Calculated properties

ScSi2 in I4_1/amd by r²SCAN => DOS near E_F (about ±0.2 eV) 0.372 states/eV per atom, orientationally averaged unscreened plasma frequency 4.903 eV, unscreened plasma energy in the basal plane 3.878 eV, bare c-axis plasma frequency ω_p,c 6.484 eV, directionally averaged resistivity–mean free path product 14.43 10⁻¹⁶ Ω m², product of resistivity and electron mean free path in the ab plane 20.30 10⁻¹⁶ Ω m²
L12 Fe3Ga in Pm-3m, under biaxial strain of +2% in the (001) plane by vdW-DF2 => net magnetic moment μ 1.74 μB/atom
ordered Ba0.25Sr0.75Cl2 in Pm-3m by GGA-PBEsol => atomic volume 28.5 Å³ per atom
C54 TiSi2 in Fddd, under biaxial strain of +0.8% in the (100) plane by r²SCAN => DOS near E_F (about ±0.2 eV) 0.351 states/eV per atom, orientationally averaged unscreened plasma frequency 5.266 eV, directionally averaged resistivity–mean free path product 12.22 10⁻¹⁶ Ω m², elastic strain energy 2.185 meV/atom, direction-averaged in-plane stress σ_ip (positive for tension) 2.993 GPa [experiment: unstrained TiSi2 (Fddd): plasma energy = 4.2 eV (optical)]